DFT results

When PbAl2ZrO6 (No. 164) is calculated with r2SCAN meta-GGA, the ΔE_f is -2.7 eV/atom.